First-principles data

Compound; Symmetry; System; Functional; Remark; Result
gaseous trifluoroacetic acid (CF3COOH); -; O atom (bonded to H and C), isolated molecule; HSE06 ΔSCF on r2SCAN+rVV10 geometries; -; "O 1s BE (vs. E_vac, one-point calibration to experiment) 541.38 eV; shift in O 1s core ionisation energy relative to oxygen attached to 2 H in H2O gas 1.48 eV"
monoclinic (P21/c) HfO2 with Y on 12.5% of the cation sites and Ta on 12.5% of the cation sites; -; stress-free, one quasi-random Hf24Y4Ta4O64 cell; HSE; not checked against measurements; theoretical E_g (counting any defect levels) 5.04 eV
bare RuAl(110) surface; -; "surface Al atom (bonded to 6 Ru and 4 Al, and to Al of the adsorbate; 0.1 Å below the adsorbate-free surface's top heavy atom) beside intact adsorbed AlCl3, adsorbed at a surface density of 1.00 × 10¹⁴ per cm²"; r2SCAN ΔSCF on r2SCAN+rVV10 geometries; "its lab check passed, but had no case like this; at best metastable, as a reacted form is lower"; "Al 2p3/2 CLS relative to the substrate component 0.21 eV; Al 2p3/2 XPS shift due to initial-state effects, measured from the substrate's own peak 0.38 eV; final-state component of the Al 2p3/2 CLS (referenced to the substrate line) -0.17 eV"
reaction Mo(N(CH3)2)4(g) + 4 H2O2(g) → Mo(s) + 8 CO(g) + 16 H2(g) + 2 N2(g); -; -; CCSD(T) with measured sublimation enthalpies; -; ΔH(298 K) of reaction -5.00 eV
the aqueous cleavage of the Zr-N bond of Zr(OH)3-NH2 (a cluster model of the oxidised surface of a nitride of Zr) by water; -; 3 further explicit waters, in pure water, hydrolysis; r2SCAN-D4/SMD//B3LYP-D4; "this method missed its lab check; includes the metal's uptake of water; the metal may hold too few waters"; "ΔG of the reactant complex vs. separated reactants (25 °C) -100.8 kJ mol⁻¹; free energy change from the separate reactants to the Zr-N bond-breaking transition state at 25 °C -57.3 kJ mol⁻¹; relative free energy of the product complex (PC) at 25 °C, with the sum of the isolated reactants set to zero -81.7 kJ mol⁻¹"
CdS; P63mc; I1 stacking fault on (0001), under 3% compressive strain along the plane's normal, counting the work against that constant stress; LDA on r2SCAN geometries; not checked against measurements; planar fault energy 2.8 mJ/m²
amorphous InGaZnO_x (In/Ga/Zn molar ratio 2/1/1); -; "In atom (neighbours O at 2.10, 2.13, 2.15, 2.22 and 2.23 Å; nearest metal Ga at 2.99 Å; 4.42 Å from the defect) at an O vacancy (charge +1; the missing O was bonded to 3 In; nearest metals In at 1.8 Å, In at 2.1 Å, In at 2.3 Å, In at 3.1 Å and Ga at 3.3 Å)"; r²SCAN; "not checked against measurements; a learned potential made the glass; it may ionize in a larger cell; this method's Ga and In couplings were 30 to 70% too small in two measured radicals; the isotropic part lacks core polarization; this form is never the stable one in HSE06"; "¹¹⁵In isotropic hyperfine coupling constant 342 MHz; principal ¹¹⁵In hyperfine coupling constant of least magnitude 335 MHz; principal hyperfine parameter A_ii of ¹¹⁵In (second largest in magnitude) 335 MHz; principal ¹¹⁵In hyperfine coupling constant of greatest magnitude 355 MHz"
gaseous AlCl2(OMe); -; name: dichloro(methoxo)aluminium; binary-encounter-Bethe (BEB) theory on Hartree-Fock orbitals with an ωB97M-V threshold; not checked against measurements; "rate coefficient for ionization by electron impact (Maxwell–Boltzmann distribution, k_BT_e = 2 eV) 1.9e-16 m³/s; rate coefficient for ionization by electron impact (Maxwell–Boltzmann distribution, k_BT_e = 3 eV) 1.9e-15 m³/s; rate coefficient for ionization by electron impact (Maxwell–Boltzmann distribution, k_BT_e = 5 eV) 1.5e-14 m³/s; rate coefficient for ionization by electron impact (Maxwell–Boltzmann distribution, k_BT_e = 10 eV) 8.3e-14 m³/s"
reactant complex of the gas-phase reaction Mo(cyclo[CH2CHCHCHCHCHCH])(CO)2 + C6H5OH → MoH(cyclo[CH2CHCHCHCHCHCH])(OC6H5)(CO)2; -; "singlet; second reactant: a molecular model of a phenolic hydroxyl; surface modeled: an oxidised carbon mask, or a resist"; r2SCAN-D4//ωB97X-D3(BJ); not checked against measurements; enthalpy minus the summed enthalpies of the isolated reactants, all at 298 K -83.2 kJ mol⁻¹
gaseous CH3I; -; name: iodomethane; CCSD(T)//ωB97X-D3(BJ); not checked against measurements; "EA (adiabatic, anion made up of loosely associated fragments) 0.73 eV; vertical photodetachment energy of the anion (loosely associated fragments) 3.05 eV"
a free-standing (110) film of 5 cation layers cut from polar orthorhombic (Pmn21) HfO2; -; indexed on a 3.4 × 5.1 × 3.8 Å cell, at +1.5% biaxial strain, bare; r2SCAN+rVV10; not checked against measurements; "interlayer separation Δz between cation planes 1 and 2 (plane 1 at the surface, two-face average) 2.769 angstrom; interlayer separation Δz between cation planes 2 and 3 (plane 1 at the surface, two-face average) 2.795 angstrom"
gaseous AsS⁺; -; singlet, cation of: arsenic monosulfide; ωB97X-D3(BJ); -; "Hirshfeld atomic charge of As 0.74 e; Hirshfeld atomic charge of S 0.26 e"